- β-silicon nitride (P63/m), N-site C neighboring a vacant N site, +1 charge state, spin-1/2, at N sites with 3 and 3 Si neighbors at average distances of 1.74 and 1.74 Å respectively, near-C1 symmetry: HSE06 (remark: this charge is never the stable one) sum of C atomic spin populations 0.78 electrons, sum of N atomic spin populations 0.17 electrons, sum of Si atomic spin populations 0.05 electrons